Computed values

- Si on Ga's site with added H near the interface of Al2O3 on GaN(0001), interface 1 (Al2O3 on Ga-polar GaN(0001)), 3.5 Å into the GaN: HSE06 (remark: one site in one model; the passivant doesn't stay bonded at the defect; its depth differs with its charge; not checked against measurements) binding energy (positive if bound) relative to interstitial H 5.1 Å into the GaN (Fermi level at the VBM of GaN) 0.19 eV, binding energy (positive if bound) relative to interstitial H 5.1 Å into the GaN (Fermi level at mid-gap of GaN) 0.19 eV
- •N≡Ga3 dangling bond with an added H, near the interface of HfO2 on GaN(0001), interface 2 (HfO2 on N-polar GaN(000-1)), 1.3 Å into the GaN: HSE06 (remark: one site in one model; a lower structure may be missing; not checked against measurements) binding energy (positive if bound) relative to interstitial H 5.1 Å into the GaN (Fermi level at mid-gap of GaN) 2.60 eV, binding energy (positive if bound) relative to interstitial H 5.1 Å into the GaN (Fermi level at the CBM of GaN) 2.26 eV